Calculated properties

Within rev-vdW-DF2, CH₂CHC/Ti₅Si₃(0001) with mixed Si/Ti termination (remark: the program warned about an electronic state) is found to have a d(C_ads–Ti_surf), shortest of 2.00 Å, a d(C_ads–Si_surf), shortest of 2.05 Å, a longest intra-adsorbate C-C bond length of 1.42 Å and a maximum C-H bond length within the adsorbate of 1.13 Å.